CeRh2Si2 [I4/mmm] by r2SCAN -> ⟨q$_{Bader}$⟩(Ce) 1.56 e, ⟨q$_{Bader}$⟩(Rh) -0.96 e, ⟨q$_{Bader}$⟩(Si) 0.17 e
AlEu2O6Ti [P2_1/c] by r2SCAN -> ⟨q$_{Bader}$⟩(Eu) 1.88 e, ⟨q$_{Bader}$⟩(Al) 2.59 e, ⟨q$_{Bader}$⟩(Ti) 2.32 e, ⟨q$_{Bader}$⟩(O) -1.45 e
chromium germanium carbide [R$\bar{3}$m] by r2SCAN -> ⟨q$_{Bader}$⟩(Cr) 1.11 e, ⟨q$_{Bader}$⟩(Ge) -0.64 e, ⟨q$_{Bader}$⟩(C) -1.59 e
KAgBiCl5 [C2/c] by r2SCAN+rVV10 -> ⟨q$_{Bader}$⟩(K) 0.88 e, ⟨q$_{Bader}$⟩(Ag) 0.60 e, ⟨q$_{Bader}$⟩(Bi) 1.76 e, ⟨q$_{Bader}$⟩(Cl) -0.65 e